Calculated properties

compound  symmetry  case  theory  result
SnScP₂  R3̄m, #166  -  DFT (r2SCAN)  formation energy per atom -0.67 eV atom⁻¹
Gd3Ti4SbO14  P21  temperature: 300  Boltzmann equation in r2SCAN+U  average frequency-normalised phonon broadening at room temperature at the r2SCAN+U level 3.6 %; relative contribution of phonon coherences to the lattice thermal conductivity at room temperature (BTE, r2SCAN+U) 30.97 %
SnBe₂GeP₄  I4̄, #82  -  strained cells' stresses (r2SCAN)  longitudinal (P-wave) modulus fed into AMSET 167 GPa
Ta₃Y₂NdO₁₂  C2/c, #15  -  DFT (r2SCAN)  high-frequency relative permittivity 4.29; lowest Γ-point optical vibrational wavenumber 74 cm⁻¹; maximum phonon frequency ω_max at Γ (with NAC) 835 cm⁻¹; lowest polar phonon frequency 132 cm⁻¹; birefringence in the static limit 1.95